formula	case	method	remark	distance from Sn to its nearest atom [Å]
interstitial Sn in PSG, P/Si = 0.125	q = +2, ensemble mean over amorphous models, lowest-energy site in each	r2SCAN	this method missed its lab check; the glass is a bond-switching model	2.09